formula; method; remark; thermochemical threshold Eth(0 K) [eV]
gas-phase ion-pair formation e⁻ + HfCp2Br → HfCpBr⁺ + Cp⁻ + e⁻; PBE0-D3(BJ)//ωB97X-D3(BJ); not checked against measurements; 9.23
electron-impact ion-pair formation from gas-phase CFClBrI giving CFClI⁺ and Br⁻; PBE0-D3(BJ)//ωB97X-D3(BJ); not checked against measurements; 7.07